| compound | functional | remark | shift in threshold voltage [V] | thickness increase [Å] | excess energy per cation over the crystalline oxide [eV] |
|---|---|---|---|---|---|
| a-SiO2/(Al,Yb)Ox/a-HfO2 (Al:Yb = 50:50 in the interlayer) | r2SCAN | a learned potential made the glass | -0.186 | 2.17 | 0.233 |
| a-SiO2/tellurium oxide/a-HfO2 heterostructure | r2SCAN | a learned potential made the glass | -0.907 | 3.68 | -0.143 |
| a-SiO2/(Al,Ce)Ox/a-HfO2 (Al:Ce = 50:50 in the interlayer) | r2SCAN | a learned potential made the glass | -0.277 | 2.47 | 0.440 |
| a-SiO2/(Al,B)Ox/a-HfO2 (Al:B = 50:50 in the interlayer) | r2SCAN | a learned potential made the glass | 0.003 | 2.06 | 0.246 |
| a-SiO2/(Ba,La)Ox/a-HfO2 (Ba:La = 75:25 in the interlayer) | r2SCAN | a learned potential made the glass | -1.27 | 3.08 | -1.21 |
| amorphous SiO2/HfO2 with an oxide layer of Ba | r2SCAN | a learned potential made the glass | -1.33 | 3.11 | -1.42 |
| a-SiO2/(Sc,Cs)Ox/a-HfO2 (Sc:Cs = 75:25 in the interlayer) | r2SCAN | a learned potential made the glass | -0.536 | 2.58 | -0.373 |
| a-SiO2/(Cs,Zr)Ox/a-HfO2 (Cs:Zr = 50:50 in the interlayer) | r2SCAN | a learned potential made the glass | -1.26 | 3.27 | -0.776 |
| a-SiO2/(Al,Sn)Ox/a-HfO2 (Al:Sn = 50:50 in the interlayer) | r2SCAN | a learned potential made the glass | 0.034 | 2.37 | 0.635 |
| a-SiO2/(Ba,Pa)Ox/a-HfO2 (Ba:Pa = 75:25 in the interlayer) | r2SCAN | a learned potential made the glass | -0.950 | 3.20 | -1.20 |
| a-SiO2/magnesium oxide/a-HfO2 heterostructure | r2SCAN | a learned potential made the glass | -0.404 | 1.50 | 0.069 |
| a-SiO2/(Ba,Y)Ox/a-HfO2 (Ba:Y = 75:25 in the interlayer) | r2SCAN | a learned potential made the glass | -1.22 | 2.96 | -1.12 |
| a-SiO2/(Ti,W)Ox/a-HfO2 (Ti:W = 75:25 in the interlayer) | r2SCAN | a learned potential made the glass | -0.244 | 2.94 | 0.252 |